Q: What does rev-vdW-DF2 give for CH3O adsorbed on Rh(111) precovered with 3.0 CH2CHCH2 per nm² (1.01 nm² cell) (remark: this method missed its lab check on clean surfaces)?
A: The ΔEf (vs. CH4(g), H2O(g), H2(g)) is 1.02 eV and the weakening of adsorption relative to the clean surface (positive if weaker) is 0.18 eV.

Task: estimate the rev-vdW-DF2 result for the cyclo-C(CH2CH2)CH(O)CHCHCHCH adsorption structure on Ru(10-11) (remark: this method missed its lab check).
Answer: ΔEf (vs. CH4(g), H2O(g), H2(g)) 5.55 eV

Task: estimate the r2SCAN+rVV10//rev-vdW-DF2 result for CH2OH(ads) on Mo(110) (remark: the same calculation in rev-vdW-DF2 missed its lab check).
Answer: ΔEf (vs. CH4(g), H2O(g), H2(g)) 0.46 eV

Q: What does r2SCAN give for substitutional F at the O site in amorphous InGaZnO4 quenched at 3 K/ps (on the oxygen site formerly bound to gallium at 1.88 Å, zinc at 2.02 and 2.10 Å and indium at 2.29 Å, Fermi energy at the conduction band edge, with respect to ½F2 and ½O2) (remark: a learned potential made the glass; not checked against measurements; one site in one model; in a larger cell the conduction band may take its electrons; the ion has left its site, so it's more like an interstitial near a neutral vacancy)?
A: The energy required to form the defect in charge state -1 is 0.78 eV.

Task: estimate the HISS result for a near-interfacial V_Si center in a Si3N4-on-Si(001) stack (at a depth of 9.3 Å in the Si from interface 2, site bound to 4 Si, Fermi energy at the Si valence band edge, Si as reference state) (remark: one site in one model; not checked against measurements).
Answer: formation energy of the -2 charge state 6.91 eV

Task: estimate the RPBE//rev-vdW-DF2 result for SiH2CH3 adsorbed on Co/Si-terminated CoSi2(110) (remark: the same calculation in rev-vdW-DF2 missed its lab check).
Answer: ΔEf (vs. CH4(g), SiH4(g), H2(g)) -0.26 eV

Task: estimate the rev-vdW-DF2 result for CH2NCH on Ru/Si-terminated RuSi(110) (CsCl prototype) (remark: this method missed its lab check).
Answer: ΔEf (vs. CH4(g), NH3(g), H2(g)) 3.06 eV

Q: What does r2SCAN+rVV10//rev-vdW-DF2 give for single-atom B adsorbate on the Ir(211) facet (remark: the same calculation in rev-vdW-DF2 missed its lab check)?
A: The formation energy relative to BH3(g) and H2(g) is -2.48 eV.

Q: What does r2SCAN+rVV10//rev-vdW-DF2 give for Mo(CO)5 adsorbed on the (110) facet of tetragonal-phase MoSi2 terminated by molybdenum and silicon (remark: the same calculation in rev-vdW-DF2 missed its lab check; a pose with a barely broken bond is lower; some starts fell apart, so it may be short-lived)?
A: The formation energy referenced to solid Mo and gas-phase CH4, H2O and H2 is 8.29 eV.

Task: estimate the optB88-vdW//rev-vdW-DF2 result for W(C2H4) adsorbed on W(110) (remark: the same calculation in rev-vdW-DF2 missed its lab check).
Answer: formation energy referenced to solid W and gas-phase CH4 and H2 1.95 eV

Q: What does HSE06 give for interstitial O in non-crystalline In-Ga oxide of metal ratio In:Ga = 1:2 (at a site where it rests at charge 0 as a peroxide ion, with O bonded to Ga at 1.97 Å, Ga at 1.99 Å, and O bonded to Ga at 2.13 Å, In at 2.23 Å, Fermi level at the conduction band minimum, against ½O2) (remark: a learned potential made the glass; not checked against measurements, and a related check on crystals missed; a single hole may be bound too weakly; one site in one model)?
A: The energy required to form the defect in charge state -1 is 0.67 eV.